First-principles data

formula  space group  system  method  calculated VBM–CBM gap [eV]
InGa₂AlP₂As₂  #42  -  DFT-PBEsol  0.91
NbRu₃Co₂Al₄(110) surface  #99  6.4 Å film  HISS  0.00
Ba₄SrAu₅(110) surface  #123  11.0 Å film  DFT-PBEsol  0.00
FePtCu₂  #119  -  DFT-HSE06  0.00